Calculated properties

crystal & symmetry & case & theory & result \\
\hline
Li8N2Te & I41md & - & HSEsol & calculated widest gap near the Fermi level 3.394 eV; calculated gap between filled and empty levels 3.394 eV \\
Mg4Pd6SnPb & C2/m & - & SG4 & calculated band gap 0.00 eV \\
SrLa4 & I4/mmm & (101) surface, 11.0 Å film & HSE06 & calculated band gap 0.00 eV \\
Pt6CuSb & P4/mmm & rhodium incorporated on the platinum sublattice (next to 4 Cu and 8 Pt), sublattice concentration 1/24 & r2SCAN & lattice constant a 3.934 Å; lattice constant c 7.991 Å; mean distance from the doped site to its 12 nearest neighbours 2.732 Å; change in volume per atom -0.233 % \\
V5W11 & P4/mmm & neutral tungsten vacancy (site 1 of 4), W-rich environment, 32 atoms per supercell & PBEsol & formation energy 4.27 eV \\
CaPt4Ge2 & P42/mnm & neutral hydrogen interstitial, simulation box of 28 atoms & r2SCAN & density of states within about 0.4 eV of the Fermi level 0.384 states/eV per atom \\
SnGe2STe2 & Pm & As substituting for S (next to 4 Ge and 2 Sn), 1 in 4 & optB86b-vdW & calculated gap between filled and empty levels 0.000 eV \\
Ba2SrIn & P4/mmm & lanthanum incorporated on the strontium sublattice, sublattice concentration 1/8 & PBEsol & lattice constant a 4.221 Å; lattice constant c 10.19 Å; mean distance from the doped site to its 12 nearest neighbours 4.219 Å; change in volume per atom -1.709 % \\